Simulation summary

formula & space group & method & bulk modulus [GPa] \\
\hline
GeHfO6Zn2 & R3 & DFT (PBEsol) & 172 \\